Simulation summary

* gas-phase dissociative ionization e⁻ + GaH(OEt) → GaH⁺ + OEt + 2 e⁻: CCSD(T)//ωB97X-D3(BJ) (remark: not checked against measurements; a structure keeps a stray imaginary mode) 0 K thermochemical threshold energy 10.85 eV
* dipolar dissociation (DD) channel e⁻ + PF2Cl → F⁻ + [PFCl]⁺ + e⁻ (gas phase): CCSD(T)//ωB97X-D3(BJ) (remark: not checked against measurements) 0 K thermochemical threshold energy 10.65 eV
* gas-phase dissociative electron attachment e⁻ + tBu-amd → CH3C(N)NC(CH3)3 + tBu⁻, parent molecule: the neutral radical of the N,N'-di-tert-butylacetamidinato ligand: ωB97M-V//ωB97X-D3(BJ) (remark: not checked against measurements) 0 K thermochemical threshold energy 2.98 eV
* gas-phase dissociative ionization e⁻ + SiEt2 → SiEt + C2H5⁺ + 2 e⁻: CCSD(T)//ωB97X-D3(BJ) (remark: not checked against measurements) 0 K thermochemical threshold energy 11.07 eV
* the gas-phase dissociative ionization e⁻ + Ir(cod) → Ir + cod⁺ + 2 e⁻, cod: 1,5-cyclooctadiene: ωB97M-V//ωB97X-D3(BJ) (remark: not checked against measurements; includes a large, rough spin-orbit shift) 0 K thermochemical threshold energy 11.52 eV
* gas-phase dissociative ionization e⁻ + Mo(O)EtCl → MoOCl⁺ + C2H5 + 2 e⁻: PBE0-D3(BJ)//ωB97X-D3(BJ) (remark: not checked against measurements; a ground state's spin is unsure) 0 K thermochemical threshold energy 10.82 eV
* gas-phase EI fragmentation C2F5I + e⁻ → [CF2ICF2]⁺ + F + 2e⁻, parent molecule: pentafluoroiodoethane: CCSD(T)//ωB97X-D3(BJ) 0 K thermochemical threshold energy 13.80 eV
* the gas-phase dissociative ionization e⁻ + Mn(allyl)2 → Mn(allyl)⁺ + allyl + 2 e⁻: ωB97M-V//ωB97X-D3(BJ) (remark: not checked against measurements; a ground state's spin is unsure) 0 K thermochemical threshold energy 8.86 eV
* gas-phase EI fragmentation AlF2Cl + e⁻ → [AlFCl]⁺ + F + 2e⁻: B2GP-PLYP-D3(BJ)//ωB97X-D3(BJ) (remark: not checked against measurements) 0 K thermochemical threshold energy 14.77 eV
* gas-phase dissociative electron attachment e⁻ + AlH(OMe) → Al(OMe) + H⁻: PBE0-D3(BJ)//ωB97X-D3(BJ) (remark: not checked against measurements) 0 K thermochemical threshold energy 0.89 eV
* gas-phase ion-pair formation e⁻ + SnMe3Et → SnMe3⁻ + C2H5⁺ + e⁻: ωB97M-V//ωB97X-D3(BJ) (remark: not checked against measurements) 0 K thermochemical threshold energy 9.23 eV
* gas-phase EI fragmentation pathway Sb(NH2)2 + e⁻ → [Sb(NH2)]⁺ + NH2 + 2e⁻: CCSD(T)//ωB97X-D3(BJ) (remark: not checked against measurements) 0 K thermochemical threshold energy 9.90 eV
* the gas-phase ion-pair formation e⁻ + PH2Br → PH2⁺ + Br⁻ + e⁻: B2GP-PLYP-D3(BJ)//ωB97X-D3(BJ) (remark: not checked against measurements) 0 K thermochemical threshold energy 9.20 eV
* dissociative electron ionisation of an isolated MoHF3 molecule giving neutral MoF3, H⁺ and 2 outgoing electrons: r2SCAN-D4//ωB97X-D3(BJ) (remark: not checked against measurements) 0 K thermochemical threshold energy 16.14 eV
* polar dissociation of an isolated Co(SiH3)(CO) molecule to Co(SiH3)⁻ and CO⁺ by electron impact: CCSD(T)//ωB97X-D3(BJ) (remark: not checked against measurements; a ground state's spin is unsure) 0 K thermochemical threshold energy 14.60 eV
* the gas-phase dissociative ionization e⁻ + NbOF → NbO⁺ + F + 2 e⁻: CCSD(T)//ωB97X-D3(BJ) (remark: not checked against measurements; some of this molecule's thresholds have a large triples correction) 0 K thermochemical threshold energy 12.96 eV